First-principles data

(2×1)-reconstructed Si0.5Ge0.5(100) surface with each dimer atom terminated by one hydrogen atom, etch step (*Ge)2(*SiH)Ge• + CF4(g) → (*Ge)2(*SiH)GeF + CF3(g) (the dangling bond taking F from CF4), 1.22 nm² cell; HSE06-D3(BJ)//r2SCAN+rVV10 (remark: not checked against measurements; one random arrangement of the alloy); adsorption energy ΔE_ads of the unreacted species (more negative = more strongly bound) -0.14 eV; ΔE_rxn with reactants and products at infinite separation 0.77 eV; energy of the adsorbed products relative to the separated reactants 0.61 eV; E_des of the gaseous product 0.16 eV
transition state in the aqueous cleavage of the Ge-Si bond of GeH(SiH3)2-SiH3 (a cluster model of SiGe) by HF2⁻ with NH4⁺, 3 further explicit waters, etchant at 1 mol/L, its parts already together, direct path with no adduct; at this point: Ge-F forms, Ge-Si breaks and H transfer; B3LYP-D4/C-PCM; Ge-Si bond distance (bond to the leaving group) 3.314 angstrom; magnitude of the imaginary wavenumber 508 cm⁻¹; r(Ge–F, forming) 1.911 angstrom; angle between the incoming and leaving groups at the reaction center 175 deg
vacant P site near the interface of pseudomorphic In0.5Ga0.5P on GaAs(001), 0.7 Å into the In0.5Ga0.5P from interface 1, at a site bonded to 3 Ga + 1 In; hybrid DFT (HSE06) (remark: one site in one model; this method missed its lab check); Fermi contact coupling of 69Ga at the atom carrying the most spin, charge state 0 1374.8 MHz
monoclinic ZrO2 (P2_1/c, #14), Se dopant on an O site, charge +1, spin 1/2, on the O site with 3 Zr at a mean 2.09 Å, about C1 symmetry, nucleus: O with 3 Zr at 2.09 to 2.20 Å, 2.58 Å from the atom with the most spin; hybrid DFT (HSE06) (remark: this charge is never the stable one); integrated p spin density inside the atomic PAW sphere 0.035 electrons
IrO2 (P4_2/mnm, #136), Cl interstitial, Cl takes a site of O and pushes that atom out, under 1 bar each of HCl and H2, if no compound forms; DFT (r2SCAN) (remark: not checked against measurements); log10 of the chlorine solubility (atoms per host atom) at 100 °C -101.2; log10 of the chlorine solubility (atoms per host atom) at 400 °C -58.1; log10 of the chlorine solubility (atoms per host atom) at 800 °C -38.1
surface-hydroxylated m-HfO2(-111) (2.3 OH_t and 2.3 OH_br per nm²), surface O atom (bonded to 3 Hf, and to Zr of the adsorbate; 1.5 Å below the adsorbate-free surface's top heavy atom) beside the adsorbed product of the step O-H* + O-Zr(NMe2)3* → (O)2Zr(NMe2)2* + HNMe2 (earlier: Zr(NMe2)4 binds at O-H and loses NMe2 as HNMe2), coverage 0.76 per nm²; PBEsol ΔSCF on r2SCAN+rVV10 geometries (remark: its lab check passed, but had no case like this; the product may have lower forms); binding energy Eb of the oxygen 1s level with respect to the vacuum level of the surface without adsorbates (calibrated to one measured line) 535.39 eV; O 1s BE shift from the substrate signal 0.04 eV
bare GaAs(110), surface Ga atom (bonded to 2 As, and to F and N of the adsorbate; 0.2 Å below the adsorbate-free surface's top heavy atom) beside reacted NF3 (split into FN (on As and Ga) and 2 × F (on Ga)), coverage 0.74 per nm²; r2SCAN on r2SCAN+rVV10 geometries (remark: other products may be lower); ground-state Bader charge of Ga 1.25 e; Bader atomic charge q(Ga) in the core-hole final state, hole charge counted 1.34 e
reaction Rh(CH2CHCH2)(CO)2* → Rh(CH2CHCH2)(CO)* + CO* on Si-terminated MnP-type RhSi(011) (axes b < a < c) precovered with 12.6 H per nm², 1.58 nm² cell; optB88-vdW//rev-vdW-DF2 (remark: the same calculation in rev-vdW-DF2 missed its lab check on clean surfaces' barriers; the surface itself rearranges; the layer rearranges into a higher form than its reference, and a lower one may exist; no saddle was found on the path); E_max(proposed path) − E(gas-phase reactant) -0.48 eV
GaN in the P63mc structure containing 6.1×10²⁰ antimony impurities per cubic centimeter on 1.39% of the nitrogen lattice positions, periodic array of neutral dopants, at the undoped r2SCAN lattice, no spin-orbit coupling; LAK on r2SCAN geometries (remark: not checked against measurements); conduction-band velocity normalised to the undoped value, after correction for supercell folding, at the energy to which one electron per dopant would fill the band 0.99; conduction-band unfolding weight at the nominal Fermi energy for one electron per impurity 95 %; Sb character of the conduction band at the Fermi level corresponding to one electron per dopant 0.7 %; pre-doping CB weight on the replaced atom at EF for 1 e⁻ per dopant 0.9 %
CH2C* → CHC* + H* on the Ni/Si-terminated NiSi(010) surface (lattice parameters b < a < c); r2SCAN+rVV10//rev-vdW-DF2 (remark: not checked against measurements); surface reaction energy ΔE, each adsorbate in its own cell 0.62 eV
hexagonal BN, O-C pair (O_N–C_B), at the measured lattice, charge 0; DFT (r2SCAN) (remark: such values missed their lab check, which had only other elements); ΔEB(B 1s) relative to the perfect crystal (initial state, mean of 2 atoms 1.9 Å from the defect centre) 0.73 eV; ΔEB(B 1s) relative to the perfect crystal (initial state, mean of 2 atoms 2.6 Å from the defect centre) 0.46 eV; initial-state B 1s core-level shift ΔEB with respect to the perfect crystal for the atom at 3.2 Å from the defect centre 0.08 eV; initial-state B 1s core-level shift ΔEB with respect to the perfect crystal for the atom at 3.3 Å from the defect centre 0.08 eV; initial-state B 1s core-level shift ΔEB with respect to the perfect crystal for the atom at 3.4 Å from the defect centre -0.02 eV; initial-state B 1s core-level shift ΔEB with respect to the perfect crystal for the atom at 3.6 Å from the defect centre 0.00 eV
gas-phase reaction between Hf(CH3O)4 and OH yielding Hf(CH3O)3(HCHO) and H2O by abstraction; ωB97M-V//ωB97X-D3(BJ) (remark: this method missed its lab check on transition metals' reaction enthalpies); enthalpy of reaction at 298 K -97.4 kJ mol⁻¹; ΔGr at 1 bar and 100 °C -113.5 kJ mol⁻¹; ΔGr at 1 bar and 200 °C -118.2 kJ mol⁻¹; ΔGr at 1 bar and 300 °C -123.0 kJ mol⁻¹; ΔGr at 1 bar and 400 °C -127.9 kJ mol⁻¹
Mg at the Σ9 symmetric tilt GB in bcc Mo with boundary plane (221) and tilt axis [1-10], substituting for Mo, 1.12 solute atoms per nm²; DFT (r2SCAN); minimum Mg-Mo internuclear distance 2.82 angstrom; Bader-analysis charge state of the magnesium solute (negative = electrons gained) 1.57 e; grain boundary expansion relative to the clean boundary, measured along the boundary normal 0.03 angstrom
gaseous SiCpH3, name: (cyclopentadienyl)silane; G0W0@ωB97X-D3(BJ)//ωB97X-D3(BJ); IE of occupied level 13, numbered from the top with degenerate levels merged 18.5 eV
Si(100)(2×1) with H–Si–Si–H dimers after replacement of H by I to a coverage of 3.4 × 10¹⁴ atoms/cm², recoil ejection of I from the surface, kick along the outward normal to the I atom, which has 1 I-Si bond to the surface and is outermost, 1.18 nm² cell at 0 K; DFT (r2SCAN) (remark: this method missed its lab check on differences between elements' cohesive energies); unrelaxed removal energy of neutral I (all atoms fixed) 3.07 eV
one adsorbed Ta atom on a (111)-oriented Al substrate compressed by 3% along both in-plane directions; transition-state theory on r2SCAN+rVV10 (remark: not checked against measurements; the adatom is metastable, as it's lower once it enters or rearranges the surface); rate constant k_hop(25 °C) per path, easiest direction 48 s⁻¹; rate constant k_hop(100 °C) per path, easiest direction 7200 s⁻¹; rate constant k_hop(250 °C) per path, easiest direction 2.2e+06 s⁻¹; rate constant k_hop(400 °C) per path, easiest direction 5.2e+07 s⁻¹
an O vacancy near the interface of Al-doped HfO2/SiO2 on Si(001), 0.8 Å into the amorphous SiO2 from interface 2, the first interface of SiO2 with HfO2, total charge 0, reaction: Si-Si + a free H atom → Si• + H-Si, or a bridge of H; RPBE (remark: one path at one site in one model; may include a change elsewhere in the stack; the start is hardly a minimum; not checked against measurements); E_initial (ref. neutral site + isolated H atom) 0.24 eV
PtAl2 (Fm-3m), free-standing 1.88 nm thick (110) film, 9 atomic layers; RPBE on rescaled r2SCAN geometries (remark: this method missed its lab check on elements' work functions); Φ 4.40 eV
HfSiO4 (I41/amd), Fe on Hf's site, charge -2, spin 2, about D2d symmetry, nucleus: Si with 4 O at 1.60 to 1.64 Å, 3.6 Å from the atom with the most spin, mean of 4 alike; PBEsol on HSE06 geometries; Voronoi atomic spin population ρ 0.003 electrons
Nb(110) clean surface, reaction WF6 → WF5* + F* (dissociative adsorption), 1.23 nm² cell; r2SCAN+rVV10 (remark: not checked against measurements; other bonds change too); reaction energy relative to the separated reactants -5.48 eV
alpha-quartz SiO2, Li-Al pair (Li_i–Al_Si), charge -1, spin 1/2, about C1 symmetry, nucleus: O with 2 Si at 1.60 to 1.67 Å, 1.67 Å from the atom with the most spin; hybrid DFT (HSE06) (remark: this charge is never the stable one); ¹⁷O isotropic hyperfine coupling constant -98.2 MHz; axial component of the ¹⁷O hyperfine tensor, (A∥ − A_iso)/2 -14.7 MHz; eQV_zz/h at the ¹⁷O nucleus -4.93 MHz; quadrupolar asymmetry parameter ηQ 0.44; Voronoi atomic spin population ρ 0.112 electrons; s-projected spin magnetization within the atom's PAW sphere 0.011 electrons
the aqueous cleavage of the B-O bond of [B(OH)F2-OSiH3]⁻ (a cluster model of borosilicate glass) by HF with H3O⁺, 3 further explicit waters, etchant at 1 mol/L, its parts already together, dissociative path; ωB97M-V/SMD//B3LYP-D4 (remark: this method missed its lab check; the change with temperature is unreliable); log10(k_Eyring/s⁻¹) per bond at 80 °C with 1 mol/L pre-associated etchant 5.4
a shorted capacitor of wurtzite AlN (0001) between Ag(001) electrodes, 8 cation planes thick, fcc Ag strained to fit the film, abrupt single-domain model; PBEsol with a finer k-mesh on r2SCAN+rVV10 geometries (remark: the same calculation in r2SCAN+rVV10 missed its lab check; the electrode is strained by up to 7.0%; an electrode reconstructed; includes any change in the interface's bonding); change in electron Schottky barrier height on polarization reversal (P away from minus toward the electrode) 1.40 eV
Al8SbAs7 (F-43m, #216), C dopant on an As site, an ordered alloy, on the 24g site with 4 Al neighbours at a mean 2.47 Å, with the pure elements as reservoirs; rev-vdW-DF2 with HSE06 band edges (remark: not checked against measurements); midgap formation energy 1.69 eV; lowest-formation-energy charge state at midgap -1 e